First-principles data

compound  symmetry  system  functional  result
Ba$_4$RhP  No. 12  biaxial ε$_∥$ = +1.6%, (001) plane  r²SCAN  longest P bond length in the first coordination shell 3.166 Å; relative change in the (001) interplanar spacing -1.177 %
Ag$_3$PS$_4$ (silver thiophosphate)  No. 31  -  HSE  longest P bond length in the first coordination shell 2.057 Å